crystal; space group; theory; remark; magnetic moment [μB per atom]
Ge23 N24 V72 Zn1; Fmm2; r2SCAN; the magnetic order is undecided; 0.01